Computed values

Crystal, Symmetry, System, Theory, Remark, Result, expt.
rhombohedral AlF3, "R-3m, no. 166", -, DFT-PBEsol, -, unit cell dimension a 5.104 Å; unit cell dimension c 6.248 Å; ρ_calc 2.968 g cm⁻³; average nearest-neighbor distance ⟨dNN⟩ 1.804 Å; average distance d_avg from Al to the 6 nearest atoms 1.804 Å, "AlF3 (trigonal, R-3c): density = 3.1 g/cm³"
monoclinic ordered Si2.5Ge0.5N4, "Pm, no. 6", "C_N center (site 1 of 8), 1-in-16 replacement", PBE0@PBE, doubtful, calculated largest gap near EF 2.405 eV, -